compound; functional; remark; segregation energy from its most stable site in bulk Ru (negative if bound) [eV]
boundary diffusion of Ti in hcp Ru along the (112̄2)[11̄00] symmetric tilt boundary; r2SCAN meta-GGA; this method missed its lab check; -0.28